Simulation summary

CaLa2Pd3 [P4/mmm, tetragonal] was studied in r2SCAN, where its bulk elastic modulus equals 64 GPa.
AgMnIn2Te4 [Fmm2, orthorhombic] was studied in r²SCAN+rVV10, where its bulk elastic modulus equals 34 GPa.
Within r2SCAN, CaPt2In7 [I4/mmm] is found to have a bulk elastic modulus of 72 GPa.
Within r2SCAN, TiTaIn2 [P4/mmm] is found to have a bulk elastic modulus of 117 GPa.
Within r²SCAN+rVV10, ordered BaSe0.75S0.25 [Cmmm, orthorhombic] is found to have a bulk elastic modulus of 42 GPa.
Ca2NiCuAs2 [P-6m2, hexagonal] was studied in r2SCAN, where its bulk elastic modulus equals 76 GPa.
GdAl3C3 [P63/mmc] was studied in r2SCAN, where its bulk elastic modulus equals 164 GPa.
Within r2SCAN, Y2As4O9 [P-1, triclinic] is found to have a bulk elastic modulus of 42 GPa.
WCrRh6 [P4/mmm] was studied in r2SCAN, where its bulk elastic modulus equals 269 GPa.
Within r2SCAN, SrAg2F6 [P2_1/m, monoclinic] is found to have a bulk elastic modulus of 43 GPa.
MgPd2 [C2/m, monoclinic] was studied in r2SCAN, where its bulk elastic modulus equals 129 GPa.
YTiCo [P4/nmm, tetragonal] was studied in r2SCAN, where its bulk elastic modulus equals 93 GPa.